Computed values

Crystal, Symmetry, Case, Method, Result
orthorhombic perovskite BaTiO₃, -, +3% biaxial strain in the (001) plane, DFT-PBEsol, longest Ba–X distance (X = first-shell neighbor) 2.913 angstrom; strain along the (001) plane normal -1.313 %
Ba2SrTi3O9, Cmmm, -2% biaxial strain in the (001) plane, DFT-PBEsol, longest Ba–X distance (X = first-shell neighbor) 2.803 angstrom; strain along the (001) plane normal 1.411 %
Ba2SnTiO6, Amm2, +3% uniaxial strain along [010], DFT-PBEsol, longest Ba–X distance (X = first-shell neighbor) 3.007 angstrom; mean transverse strain ε_trans -0.492 %